Simulation summary

## tetragonal Ba2Au5Sb2As (P-4m2)
DFT-PBEsol results
remark: doubtful: the cell and its end members may not have kept one structure
mixing enthalpy with respect to P-4m2 Ba2Au5As3 and P-4m2 Ba2Au5Sb3: -33.14 meV/atom